First-principles data

AgAl2In3Se8 in P-4 by rVV10 (remark: doubtful: it includes the strain energy of another functional's geometry) -> mixing enthalpy with respect to P-42m AgIn5Se8 and P-42m AgAl5Se8 -4.203 meV per atom